Ru(0001) slab with an ordered (2×2) overlayer of O adatoms in threefold hcp positions (¼ monolayer), surface Ru atom (bonded to O and 9 Ru, and to O of the adsorbate; 1.1 Å below the adsorbate-free surface's top heavy atom; one of 2 alike) beside reacted N2O (split into N2 (on Ru) and O (on Ru)), surface coverage 0.99 nm⁻²
functional: RPBE ΔSCF on r2SCAN+rVV10 geometries
remark: other products may be lower
Ru 3d5/2 core-level binding energy (CLBE, Fermi-level reference, aligned to one measured peak): 280.27 eV
Ru 3d5/2 CLS relative to the substrate component: 0.27 eV

clean RuAl(110) surface, surface Ru atom (bonded to 6 Al and 4 Ru, and to O and N of the adsorbate; 0.1 Å above the adsorbate-free surface's top heavy atom) beside intact adsorbed Co(CO)3(NO), surface coverage 1.00 nm⁻²
functional: RPBE ΔSCF on r2SCAN+rVV10 geometries
remark: its lab check passed, but had no case like this; its calibration, in a metal, may not carry over; at best metastable, as a reacted form is lower
Ru 3d5/2 core-level binding energy (CLBE, Fermi-level reference, aligned to one measured peak): 279.14 eV